| crystal | case | theory | result |
|---|---|---|---|
| clean (-111) surface of monoclinic ZrO2 | recoil ejection of O from the surface, θ = 25° from the outward normal, φ random over open azimuths, highest atom O with 2 O-Zr surface bonds, ER = 13.18 eV, 1.33 nm² cell, T = 0 K, one trajectory | r2SCAN molecular dynamics | restoring force on O at 58.09 fs 0.48 eV/Å |
| O/Ru(10-10) at a coverage of 17.4 atoms/nm² | recoil ejection of O from the surface, outermost surface O, 2-fold coordinated to Ru, one run after a 6.749 eV kick straight out along the normal, lateral cell area 0.92 nm², 0 K | r2SCAN molecular dynamics | restoring force on O at 6.14 fs 3.94 eV/Å; restoring force on O at 13.39 fs 3.17 eV/Å; restoring force on O at 22.59 fs 2.39 eV/Å; restoring force on O at 34.46 fs 1.49 eV/Å; restoring force on O at 49.48 fs 0.77 eV/Å; restoring force on O at 72.99 fs 0.30 eV/Å |